Simulation summary

Task: estimate the r2SCAN+rVV10 result for the reaction BH3(g) + H* → BH2* + H2(g) (exchange with a surface group; the two bonds swap partners) at a surface Si atom on Si(111):H (1.15 nm² supercell).
Answer: length of the newly formed B-Si bond in the product 1.98 Å